Calculated properties

Calculations on calcium titanium tin oxide (CaTi2SnO6) (Pmm2) with r²SCAN yield a density of 4.41 g/cm³ and a cohesive energy of 6.14 eV/atom.
Calculations on zirconium tin oxide (Zr5Sn3O) (P63/mcm) with PBEsol yield a density of 7.95 g/cm³, an energy above competing phases of -3 meV/atom and a states at Fermi level of 0.52 per eV per atom.
Calculations on sodium nickel arsenide (NaNi4As12) (Im-3) with r²SCAN yield a density of 6.49 g/cm³, an energy above competing phases of 45 meV/atom, a cohesive energy of 3.40 eV/atom and a states at Fermi level of 0.68 per eV per atom.
With r²SCAN, we obtain for intermetallic Ti4MoCo (Amm2) a density of 6.23 g/cm³, an energy above competing phases of 37 meV/atom, a cohesive energy of 4.99 eV/atom and a states at Fermi level of 0.85 per eV per atom.
With r²SCAN, we obtain for Ti4Zn2O (Fd-3m) a density of 5.84 g/cm³, an energy above competing phases of 37 meV/atom, a cohesive energy of 4.47 eV/atom and a states at Fermi level of 0.52 per eV per atom.
Calculations on thulium titanium germanide (TmTiGe) (P4/nmm) with r²SCAN yield a density of 7.90 g/cm³, an energy above competing phases of -52 meV/atom and a states at Fermi level of 0.39 per eV per atom.
Calculations on potassium zinc telluride (K2ZnTe2) (P-4m2) with r2SCAN+rVV10 yield a density of 4.07 g/cm³, an energy above competing phases of 101 meV/atom and a cohesive energy of 2.64 eV/atom.
Calculations on titanium palladium oxide (Ti3PdO) (I4/mcm) with r²SCAN yield a density of 6.47 g/cm³, an energy above competing phases of 20 meV/atom, a cohesive energy of 5.61 eV/atom and a states at Fermi level of 0.67 per eV per atom.
With r²SCAN, we obtain for MnGe (P213) a density of 7.40 g/cm³, an energy above competing phases of 88 meV/atom, a cohesive energy of 3.62 eV/atom and a states at Fermi level of 0.41 per eV per atom.
Calculations on Sr6P3N (Ia-3) with r²SCAN yield a density of 3.24 g/cm³, an energy above competing phases of 103 meV/atom and a cohesive energy of 3.62 eV/atom.
Calculations on intermetallic Ta3Fe7NiPt (P3m1) with r²SCAN yield a density of 12.55 g/cm³, an energy above competing phases of 55 meV/atom, a cohesive energy of 5.71 eV/atom and a states at Fermi level of 1.03 per eV per atom.
With r²SCAN, we obtain for LaAsTe (Pnma) a density of 6.54 g/cm³, an energy above competing phases of -45 meV/atom and a cohesive energy of 4.53 eV/atom.